Simulation summary

Compound & Space group & System & Method & Remark & Result \\
\hline
non-crystalline InGaZnO$_4$ formed by cooling at 270 kelvin per picosecond & - & O atom (neighbours Ga at 1.91 Å (which has 4 O), Ga at 1.94 Å (5 O), In at 2.17 Å (4 O); 3.69 Å from the defect) at interstitial H (charge -1; as H on metal; nearest metals In at 1.8 Å, Zn at 2.1 Å, In at 2.8 Å, Ga at 3.1 Å and Zn at 3.3 Å) & LAK ΔSCF on r²SCAN geometries & not checked against measurements; a learned potential made the glass; usually not the lowest form at this charge; includes a lasting rearrangement of the glass; without the cell's charged background, about 0.2 eV higher per unit of positive charge & O 1s XPS binding energy shift vs. the mean over O atoms in the defect-free film 0.04 eV \\
TiSi$_2$ & Fddd & Au impurity, rich limits from the elemental reference phases or the onset of spontaneous vacancy formation, neglecting secondary compound phases & PBEsol on r²SCAN geometries & not checked against measurements & activation energy for interstitial diffusion at equilibrium under Ti-rich conditions, referenced to the most stable site 3.46 eV; activation energy for interstitial diffusion at equilibrium under Si-rich conditions, referenced to the most stable site 3.35 eV \\
gas-phase dissociative electron attachment e⁻ + Hf(SMe)4 → Hf(SMe)3 + SMe⁻ & - & - & ωB97M-V//ωB97X-D3(BJ) & not checked against measurements & thermochemical onset at 0 K 2.20 eV \\
Si & - & interstitial chromium atom (Cr$_{\mathrm{i}}$), defect density 1e20 cm-3, +1 charge state, 5 unpaired spins, electron-phonon scattering not included & r²SCAN + T-matrix and Boltzmann transport & this method missed its lab check on dopants that give free carriers; leaves out scattering by the defect's spin or reorientation & phonon thermal conductivity at 300 K including only the defect's force-constant perturbation and not its mass 138 W/(m K) \\
Hf$_{0.5}$Zr$_{0.5}$O$_2$ in the polar orthorhombic Pca2_1 structure with Al replacing 6.25% of the cations and O vacancies on 1.56% (compensating) and 1.56% (uncompensated) of the O sites & - & unstressed, one Hf$_{15}$Zr$_{15}$Al$_2$O$_{62}$ SQS, uniform polarization inversion, polar → tetragonal → reversed polar & LDA & not checked against measurements; the tetragonal structure is distorted & energy barrier for polarization reversal 64.0 meV per formula unit; end-point energy difference of the switching path (final minus initial) at fixed dopant arrangement 54.4 meV per formula unit; spontaneous polarization P$_s$ (half the switched charge along c) 53.3 μC/cm² \\
amorphous In-Ga oxide (In:Ga = 2:1) & - & O atom (neighbours In at 2.06 Å (which has 5 O), In at 2.20 Å (6 O), In at 2.27 Å (6 O); 3.36 Å from the defect) at an O vacancy (charge +1; the missing O was bonded to 4 In; nearest metals In at 2.1 Å, In at 2.1 Å, In at 2.4 Å, In at 2.4 Å and Ga at 3.8 Å) & LAK on r²SCAN geometries & a learned potential made the glass; it may ionize in a larger cell & s-like net spin within the atom's PAW radius 0.004 electrons; p-orbital spin population in the atom's PAW sphere 0.057 electrons \\
initially bare Ni(111), after adsorbing 19.2 H per nm² & - & 0.62 nm² cell & r²SCAN+rVV10 & - & initial mean Bader charge of surface Ni later bonded to 3 added H -0.04 e; average Bader charge on surface Ni atoms with 3 added H, after surface modification 0.22 e; avg. Ni-Ni back bond length, surface before modification, intact bonds, surface Ni with 3 added H 2.446 Å; final mean length of surviving Ni–Ni back bonds at surface Ni coordinated by 3 added H 2.460 Å \\
clean (2×1)-reconstructed Si$_{0.75}$Ge$_{0.25}$(001) under −1.0% epitaxial strain, matched to Si & - & reaction Si2H6(g) → Si2H5* + H* (dissociative adsorption) at the two atoms of one dimer (bare Ge and bare Ge), 2.36 nm² simulation cell & HSE06-D3(BJ)//r²SCAN+rVV10 & r2SCAN+rVV10 missed its lab check on barriers; one random arrangement of the alloy & activation barrier from the adsorbed state 0.60 eV; ΔE$_{TS}$ with reactants at infinite separation as reference -0.15 eV; backward reaction barrier 1.92 eV; energetic span δE, max(E$_j$ − E$_i$) with state j after state i 0.60 eV \\
clean Rh(111) & - & Ti atom (bonded to 4 F, and to Rh of the surface) of intact adsorbed TiF4, areal coverage of 1.01 per square nanometer & r²SCAN ΔSCF on r²SCAN+rVV10 geometries & its lab check passed, but had no case like this; its calibration, in a metal, may not carry over; less sure for a transition metal in a compound & titanium 2p3/2 electron binding energy below the Fermi level after calibration against a single experimental peak 456.02 eV \\
the gas-phase reaction CoCp(CO)2 + SiCl(OSiH3)3 → CoCl(CO)2 + Si(OSiH3)3(cyclo[CHCHCHCHCH]) & - & second reactant: a molecular model of a chloride; surface modeled: silica & r²SCAN-D4//ωB97X-D3(BJ) & not checked against measurements & ΔH$_{rxn}$ at 298 K 158.5 kJ/mol \\
clean TiN(100) & - & reaction MoCl5 → MoCl5* (between the inhibitors) at a full inhibitor layer of aniline (bound by aniline → C6H6N* + ½ H2; 4.5 per nm²), 1.78 nm² surface unit cell, gas-phase pressure of 10 Pa & transition-state theory on r²SCAN+rVV10 & not checked against measurements; from a constrained structure, not a true saddle; its electronic state is in doubt; the adsorbed precursor is ionized, so this holds only at about one per cell; the product can fall back, so it assumes a further step that takes 1 s; the top may be a constrained point on the way into the layer; with estimated vibrations & log10 of the net rate per site in s⁻¹ at 250 °C, ignoring competing reactions -2.2; log10 of the net rate per site in s⁻¹ at 400 °C, ignoring competing reactions -2.1; log10 of the net rate per site in s⁻¹ at 550 °C, ignoring competing reactions -4.2 \\
S segregated at the Σ9 (221)[1$\bar{1}$0] symmetric tilt grain boundary in fcc Ag & - & 1 solute atom per 0.76 nm² & PBEsol & only its sign in r2SCAN was checked against measurements & free-surface minus interface segregation energy per solute atom (Rice-Wang, negative = embrittling), with the most stable site on either fracture surface -0.96 eV \\
wurtzite AlN with Sc on 16.7% of the cation sites & - & (0001) film at -1% biaxial strain, one quasi-random Al40Sc8N48 cell & r²SCAN+rVV10 & - & theoretical density 3.377 g/cm^3; effective IR-active phonon frequency for E ⊥ c 656 cm-1; effective polar phonon frequency parallel to c 571 cm-1 \\
a-SiO$_2$ (4.1 OH/nm²) & - & band of the O-H stretch of hydrogen-bonded OH bonded to Si (the 2nd highest in wavenumber of 3 such; one mode per cell) at the reacting site before the step O-H* + O-SiMe2(NMe2)* → (O)2SiMe2* + HNMe2 (earlier: SiMe2(NMe2)2 binds at O-H and loses NMe2 as HNMe2), slab model with a cell area of 1.5 nm² & r²SCAN+rVV10 & such values missed their lab check in r2SCAN+rVV10; one small patch, and a learned potential made the glass & harmonic vibrational frequency 3451 cm-1; harmonic wavenumber after deuteration (H → D) 2516 cm-1 \\
SiH$_2$N(CH$_3$)$_2$(ads) → N(CH$_3$)$_2$(ads) + SiH$_2$(ads) on Mo(111) & - & - & optB88-vdW//rev-vdW-DF2 & not checked against measurements & Δ$_r$E for separately adsorbed species -0.06 eV \\
clean Ru(0001) & - & RuO4 adsorbed on a full inhibitor layer of iodoethane (bound by EtI → C2H4* + I* + ½ H2; 2.5 per nm²), 1.57 nm² periodic slab model & transition-state theory on r²SCAN+rVV10 & not checked against measurements; the inhibitors move aside, over an unknown barrier; with estimated vibrations & Arrhenius activation energy of molecular desorption at 250 °C 3.34 eV; log₁₀ of the Arrhenius prefactor for desorption of the intact molecule, in s⁻¹, at 250 °C 17.7; log10 of the first-order rate constant for molecular desorption in s⁻¹ at 150 °C -22.1; log10 of the first-order rate constant for molecular desorption in s⁻¹ at 250 °C -14.4; log10 of the first-order rate constant for molecular desorption in s⁻¹ at 350 °C -9.3 \\
native copper oxide modeled as Cu$_2$O(100) with 5.6 bridging OH nm⁻² & - & reaction H2 → H* + H*, 1.43 nm² surface unit cell, gas-phase pressure of 10 Pa & transition-state theory on optB88-vdW//r²SCAN+rVV10 & r2SCAN+rVV10 missed its lab check on barriers; a higher saddle may lie on the way; a lower path may exist; the product can fall back, so it assumes a further step that takes 1 s; with estimated vibrations & log10 of the net rate per site in s⁻¹ at 150 °C, ignoring competing reactions -14.7; log10 of the net rate per site in s⁻¹ at 250 °C, ignoring competing reactions -13.7; log10 of the net rate per site in s⁻¹ at 350 °C, ignoring competing reactions -13.4; log10 of the net rate per site in s⁻¹ at 450 °C, ignoring competing reactions -13.2 \\
single K atom inserted into an amorphous SiCN:H network with 21 at.% H & - & E$_F$ − E$_{VBM}$ = E$_g$/2 & r2SCAN & not checked against measurements; the glass is a bond-switching model; the guest binds to a flaw of the glass in some cells & energetically favoured charge state 1 e \\
antipolar ZrO$_2$ (orthorhombic, Pbca, No. 61) with cation-site occupancies of 12.5% Y and 6.25% Ti and a compensating O-site vacancy fraction of 3.12% & - & relaxed lattice parameters and positions (zero stress), one Zr$_{26}$Y$_4$Ti$_2$O$_{62}$ SQS, no configurational averaging & LDA & not checked against measurements; the polar phase is strongly distorted & energy relative to the polar orthorhombic Pca2_1 phase 2.6 meV per formula unit \\
gaseous AlCl3(PH3) & - & name: trichloro(phosphine)aluminium & r²SCAN-D4//ωB97X-D3(BJ) & not checked against measurements; DFT may falsely share the charge between the ion's pieces & adiabatic ionization energy (cation is a weakly bound complex of fragments) 9.75 eV \\
gaseous RhCp(C4H6)⁺ & - & doublet, cation of: (butadiene)(cyclopentadienyl)rhodium & ωB97X-D3(BJ) & - & ZPE 4.756 eV \\
a 5-atom Co cluster on θ-TaN(0001), with a full layer of NH in the places of the next N & - & - & PBEsol & an idealized termination; the same calculation in r2SCAN+rVV10 missed its lab check; reactions weren't searched for, so a lower one may exist & energy of the surface-bond-breaking configuration relative to the lowest-energy intact configuration -1.40 eV \\
elementary step AlHI$_2$* → AlI$_2$* + H* at the Al/Ni-terminated (110) surface of NiAl & - & - & harmonic transition-state theory on optB88-vdW//rev-vdW-DF2 & the same calculation in rev-vdW-DF2 missed its lab check on barriers & lg(k$_{fwd}$/s⁻¹) at 200 °C 12.7; lg(k$_{fwd}$/s⁻¹) at 300 °C 12.8; lg(k$_{fwd}$/s⁻¹) at 400 °C 12.9; base-10 logarithm of the per-site reverse rate constant in s⁻¹ at 300 °C and unit coverages 11.6; log10 of the reactive sticking probability at 300 °C 0.0 \\
SiO$_2$ layer on the (001) surface of silicon & - & Si atom (bonded to 1 O at 1.68 Å and 3 Si at 2.33 to 2.58 Å; 1.4 Å from the defect's centre; 0.7 Å into the Si from the interface) at an O vacancy (charge 0; 0.3 Å into the Si from the interface) in a stack & PBEsol ΔSCF on HSE06 geometries & atoms' shifts narrowly missed their lab check; one small model of the interface; the frozen core made Si's shifts 12% too large in test molecules & Si 2p binding energy shift with respect to the average in the interior of defect-free silicon 1.02 eV; Si 2p binding energy shift due to initial-state effects, relative to the line averaged over the silicon interior before the defect is introduced 0.81 eV; Si 2p XPS shift, screening part (ref. average peak position inside defect-free silicon) 0.21 eV \\